Computed values

[ωB97X-D3(BJ)] the gas-phase ligand exchange SiH2Cl2 + Al(C2H5)3 → SiHCl2CH2CH3 + AlH(C2H5)2: ΔS_rxn at 298 K and 1 bar = 6.9 J/(mol K), ZPE correction to ΔH_rxn = -0.4 kJ/mol
[ωB97X-D3(BJ)] the gas-phase abstraction MoOF4 + SiH3 → MoOF3 + SiH3F: ΔS_rxn at 298 K and 1 bar = 35.0 J/(mol K), ZPE correction to ΔH_rxn = 5.8 kJ/mol
[ωB97X-D3(BJ)] oxidative addition reaction Pt(CH₃)₂(CO) + H₂ → PtH₂(CH₃)₂(CO) in the gas phase (remark: a species has a lower, rearranged form; a species is a high-lying triplet, not what would really form): ΔS_rxn at 298 K and 1 bar = -97.4 J/(mol K), ZPE correction to ΔH_rxn = 9.7 kJ/mol
[ωB97X-D3(BJ)] gas-phase reaction Si(CH3)3(NHSi(CH3)3) + SiF(OH)(OSiH3)2 → Si(CH3)3(OSiF(OSiH3)2) + Si(CH3)3(NH2), second reactant: a molecular model of a silanol beside a fluoride; surface modeled: silica: ΔS_rxn at 298 K and 1 bar = -9.6 J/(mol K), ZPE correction to ΔH_rxn = 1.9 kJ/mol